{"formula": "MgZnO2", "sg": "Pmc21", "case": "Er on Mg's site, an ordered alloy", "xc": "DD-RSH-CAM", "nearest-neighbor Er-O distance (charge state +1) [angstrom]": 2.11, "Er displacement from the ideal lattice site, charge state +1 [angstrom]": 0.08}
{"formula": "α-quartz GeO2", "sg": "P3121", "case": "Er on Ge's site", "xc": "DD-RSH-CAM", "remark": "this charge state isn't settled", "nearest-neighbor Er-O distance (charge state +3) [angstrom]": 1.98, "Er displacement from the ideal lattice site, charge state +3 [angstrom]": 2.22, "nearest-neighbor Er-O distance (charge state +2) [angstrom]": 2.03, "Er displacement from the ideal lattice site, charge state +2 [angstrom]": 1.89, "nearest-neighbor Er-O distance (charge state 0) [angstrom]": 2.04, "Er displacement from the ideal lattice site, charge state 0 [angstrom]": 0.48}